Simulation summary

| formula | space group | system | method | cell volume per atom [Å³ per atom] |
|---|---|---|---|---|
| RuCo2Si6 | P-3m1 | uniaxially strained by -1.5% along [0001] | DFT-PBEsol | 13 |